Computed values

GGA-PBEsol gives Cd2Pb3O8 (space group C2/m) (on the lattice of Cd2Sn3O8) an electron band mass of 0.16 m_0.
PBEsol+D3(BJ) predicts that C11H24Cl6In2Te2 (space group P-1) has an electron band mass of 1.70 m_0.
r2SCAN+D3(BJ) gives C6H8N2O3 (space group C2/c) an electron band mass of 3.40 m_0.
r2SCAN+rVV10 gives K2BaTa2O7 (space group I4/mmm) (fixed K2SrTa2O7 cell) an electron band mass of 0.45 m_0.
GGA-PBEsol gives Ca2VInAl2S8 (space group P-42m) (remark: doubtful: the gap is so narrow that the bands may be inverted) an electron band mass of 0.71 m_0.
HSE06 predicts that Sc2S2Se (space group Immm) (strained +1.5% in shear between [001] and [100]) has an electron band mass of 0.45 m_0.
GGA-PBEsol gives Mg3Cd2HgSe6 (space group P3m1) (under 2 GPa pressure) an electron band mass of 0.10 m_0.
r²SCAN predicts that Sc2TiSbO6 (space group R3) (remark: doubtful) has an electron band mass of 3.21 m_0.